Computed values

tetragonal InGeMoO6 [P42nm] | HSE | optical dielectric constant 5.12 | refr. index 2.26 | birefringence δ 0.113 | reflectivity below the band gap 0.150 | optical polarizability 13.7 Å³ per formula unit
ScAl7N8 [Cm] | r²SCAN | optical dielectric constant 4.52 | ionic contribution to the dielectric constant 4.43 | refr. index 2.13 | birefringence δ 0.040 | reflectivity below the band gap 0.130 | optical polarizability 22.4 Å³ per formula unit